Formula  Space group  System  Method  Remark  Result
B₂Ru₅Ta₃  P4/mbm, #127  -3.6% strain applied along the [110] axis  PBE  -  density of electronic states g(E) within roughly 0.4 eV on either side of the Fermi level 0.297 states/eV per atom; total energy per atom referenced to zero strain 23.32 meV atom⁻¹; σ (uniaxial, tension positive) -14.73 GPa
ordered WSnS₂.₅Te₁.₅  P3m1, #156  (0001) biaxial strain, ε = +1%  rev-vdW-DF2  -  density of electronic states g(E) within roughly 0.4 eV on either side of the Fermi level 0.262 states/eV per atom; total energy per atom referenced to zero strain 2.237 meV atom⁻¹; half-trace of the in-plane stress tensor (compression negative) 1.591 GPa
Mo₂Se₈TaW  Pmm2, #25  -  LDA  doubtful  density of electronic states g(E) within roughly 0.4 eV on either side of the Fermi level 0.274 states/eV per atom
Co₃Ni₃S₃Sn₄Te  Cm, #8  uniaxial [010] strain of -2.4%, laterally clamped  PBE  -  density of electronic states g(E) within roughly 0.4 eV on either side of the Fermi level 0.630 states/eV per atom; total energy per atom referenced to zero strain 4.456 meV atom⁻¹; σ (uniaxial, tension positive) -3.791 GPa
Co₃Li₄MnO₈  R3̄m, #166  (0001) biaxial strain, ε = -1%  PBEsol  doubtful  density of electronic states g(E) within roughly 0.4 eV on either side of the Fermi level 0.293 states/eV per atom
O₄PTi  Cmcm, #63  (010) biaxial strain, ε = -0.5%  PBEsol  doubtful  density of electronic states g(E) within roughly 0.4 eV on either side of the Fermi level 0.265 states/eV per atom
MoSe₉W₂  Cmmm, #65  -  revTPSS  -  density of electronic states g(E) within roughly 0.4 eV on either side of the Fermi level 0.759 states/eV per atom
Co₉Ta₂W  R3m, #160  uniaxial [0001] strain of +1.5%, laterally clamped  PBE  -  density of electronic states g(E) within roughly 0.4 eV on either side of the Fermi level 0.966 states/eV per atom
CoNiCuAl3  Pm  -  WC  -  density of electronic states g(E) within roughly 0.4 eV on either side of the Fermi level 0.421 states/eV per atom; degree of spin polarisation around E_F -5.10 %; highest spin moment of any atom 0.424 μB
MnO₄V  Cmcm, #63  -1.5% strain applied along the [100] axis  LDA  -  density of electronic states g(E) within roughly 0.4 eV on either side of the Fermi level 0.425 states/eV per atom; degree of spin polarisation around E_F -74.84 %; highest spin moment of any atom 1.927 μB; total energy per atom referenced to zero strain 1.394 meV atom⁻¹; σ (uniaxial, tension positive) -2.676 GPa
Sb  Cmce, #64  at a pressure of 2 GPa  r2SCAN+rVV10  -  density of electronic states g(E) within roughly 0.4 eV on either side of the Fermi level 0.277 states/eV per atom
Al₇Co₂Cu₄Ni₂  P3m1, #156  (0001) biaxial strain, ε = -1.2%  PBE  -  density of electronic states g(E) within roughly 0.4 eV on either side of the Fermi level 0.688 states/eV per atom; degree of spin polarisation around E_F -49.43 %; highest spin moment of any atom 1.449 μB; total energy per atom referenced to zero strain 3.812 meV atom⁻¹; half-trace of the in-plane stress tensor (compression negative) -3.371 GPa